DFT results

| compound | space group | theory | average of the 6 shortest interatomic distances from the Ag site [Å] |
|---|---|---|---|
| ordered AgGaSe0.25S0.25Te1.5 | Pm, no. 6 | DFT-PBEsol | 2.847 |